Computed values

optB88-vdW gives Cu3FeSi4 (R3) (remark: doubtful: it includes the strain energy of another functional's geometry) an energy of formation of 0.15 eV per atom.

r2SCAN+rVV10 predicts that CrWN2 (P-6m2) ((0001) in-plane biaxial strain of -0.5%) has a density of states within about 0.2 eV of the Fermi level of 0.641 states/eV per atom, a mean Fermi velocity of 2.289 10⁵ m/s, a spin polarisation near the Fermi level of 82.89 % and a largest spin moment on one atom of 1.662 μB.

HSEsol gives cubic perovskite CsMgF3 (ε_[111] = +1.5%, uniaxial) a calculated smallest direct gap of 8.855 eV.

DFT (LDA) predicts that hexagonal BN (ε_[0001] = -2.4%, uniaxial) has an energy relative to the unstrained cell of 0.987 meV/atom and a uniaxial stress, positive in tension of -0.906 GPa.

DFT-PBEsol predicts that Hg3ZnSe2TeS (Pm) ((001) in-plane biaxial strain of -1%) has a longest distance from Te to its first shell of neighbours of 2.746 Å and a strain normal to the (001) plane of 0.905 %.

HSE06+D3(BJ) predicts that Y2TaPO8 (Cm) (with the lattice vectors of Ce2TaPO8) has a calculated smallest direct gap of 4.936 eV.

DFT-PBE gives Zn5S3Se2 (R3m) a calculated band gap of 1.60 eV.

DFT-r2SCAN predicts that InGaNAs (P3m1) (remark: doubtful: it includes the strain energy of another functional's geometry) has an energy of formation of -0.06 eV per atom.

DFT-PBEsol predicts that Y3ScIn4Al4N12 (P3m1) has a lattice constant a of 6.414 Å, a lattice constant c of 7.741 Å, a density of 6.304 g/cm³ and a mean distance to the nearest neighbour of 2.202 Å.

PBE+D3(BJ) predicts that GaB3N3Sb (Cm) has a density of 4.473 g/cm³, a mean distance to the nearest neighbour of 1.606 Å, a lattice constant a of 14.56 Å, a lattice constant b of 2.716 Å, a lattice constant c of 5.222 Å and a β of the conventional cell of 107.0 °.

DFT (LDA) gives K2NiF4-type Sr2ZrO4 (ε = -2.4% along [001], all other strain components zero) (remark: doubtful) a hole mass (harmonic mean over directions) of 1.481 m_e.

SCAN gives Sn3PtS8 (P-3m1) a mean electron mass of 0.57 electron masses.